First-principles data

ordered Hf₀.₁₂₅Ti₀.₈₇₅O₂ in P1 by r2SCAN -> longest distance from Ti to its first shell of neighbours 2.105 Å
TiRhPtCu in Pmmm, at 4.5 GPa by r2SCAN -> longest distance from Ti to its first shell of neighbours 2.780 Å, change in volume -1.895 %
Zr₂SnTiTe₈ in C2/m, +3% (001) biaxial strain by r2SCAN+D3(BJ) -> longest distance from Ti to its first shell of neighbours 2.859 Å, strain normal to the (001) plane -2.919 %
HfTi₂Se₆ in C2/m, -1.6% (001) biaxial strain by r2SCAN -> longest distance from Ti to its first shell of neighbours 2.592 Å, strain normal to the (001) plane 2.069 %